Simulation summary

SrCdZnAs2 in P3m1, +1% biaxial strain in the (0001) plane
functional: PBEsol
lattice parameter a: 4.363 Å
unit-cell edge length c: 7.216 Å
density ρ: 5.796 g/cm³
nearest-neighbor distance averaged over all atoms: 2.739 Å
d_min(Sr–first shell): 3.127 Å
maximum first-shell Sr–neighbour separation r_max: 3.137 Å

Hf3C2 in P63/mmc
functional: optB88-vdW
electronic density of states near the Fermi level (within about 0.2 eV): 0.271 states/eV per atom

SrHF in F-43m, +1.5% biaxial strain in the (001) plane
functional: AM05
strain-induced change in total energy: 2.229 meV atom⁻¹
mean biaxial stress (tension positive): 1.507 GPa

AlGa2O6Sc in P-6m2, #187
functional: r²SCAN+rVV10
compression modulus: 203 GPa